First-principles data

PBEsol gives the (110) surface of zinc-blende InP (F-43m) (4.2 Å film) (remark: doubtful: it includes the strain energy of another functional's geometry) a surface energy of 0.56 J/m². Experimentally, it has a surface energy of 0.86 J/m² (single crystal, (110) face, indentation bend fracture). PBEsol predicts that GaInO3 (11-20) (R3c, #161) (d_slab = 10.5 Å) has a surface energy of 1.28 J/m². PBEsol predicts that WMo (100) (C2/m, #12) (d_slab = 8.9 Å) has a surface energy of 3.34 J/m². SevenNet-l3i5 (machine-learned potential) predicts that MgZn3O4 (11-20) (P3m1, #156) (d_slab = 6.4 Å) has a surface energy of 0.99 J/m².